Computed values

Task: estimate the MVS result for orthorhombic Co$_4$Ni$_2$PdPt (space group Cmmm) (P = 10 GPa).
Answer: density of states within about 0.2 eV of the Fermi level 0.987 states/eV per atom, spin polarisation near the Fermi level -74.78 % and largest spin moment on one atom 1.986 μB

Q: What does r²SCAN give for hexagonal PtSnTi (space group P6$_3$/mmc)?
A: The density of states within about 0.2 eV of the Fermi level is 0.780 states/eV per atom.

Q: What does HSE06 give for TiZrTaSe6 (space group P3m1) (+3% biaxial strain in the (0001) plane, other dimensions held)?
A: The density of states within about 0.2 eV of the Fermi level is 0.328 states/eV per atom.

Q: What does LAK give for A15 AuV$_3$ (space group Pm$\bar{3}$n) ((111) in-plane biaxial strain of +1.5%, no out-of-plane cell relaxation)?
A: The density of states within about 0.2 eV of the Fermi level is 1.446 states/eV per atom.

Q: What does PBEsol give for NbGeAs (space group P4/nmm)?
A: The density of states within about 0.2 eV of the Fermi level is 0.299 states/eV per atom, the shear modulus (Hill average) is 92.28 GPa, the Young's modulus (Hill average) is 231.0 GPa, the elastic constant C11 is 261.8 GPa, the elastic constant C12 is 104.9 GPa and the elastic constant C13 is 85.30 GPa.

Task: estimate the v2-sregTM result for tetragonal GaNi$_5$P (space group P4/mmm) (-1% biaxial strain parallel to (100)).
Answer: density of states within about 0.2 eV of the Fermi level 0.177 states/eV per atom

Q: What does PBEsol give for orthorhombic Al$_4$Cu$_2$Rh (space group Cmmm) (+2% biaxial strain parallel to (001))?
A: The density of states within about 0.2 eV of the Fermi level is 0.244 states/eV per atom and the mean in-plane stress, positive in tension is 4.981 GPa.

Q: What does PBEsol give for tetragonal Co$_2$FeSn (space group P4/mmm) (-1.6% biaxial strain parallel to (001))?
A: The density of states within about 0.2 eV of the Fermi level is 0.974 states/eV per atom, the mean Fermi velocity is 2.336 10⁵ m/s, the spin polarisation near the Fermi level is -60.78 %, the largest spin moment on one atom is 2.724 μB, the energy relative to the unstrained cell is 1.258 meV/atom and the mean in-plane stress, positive in tension is -0.976 GPa.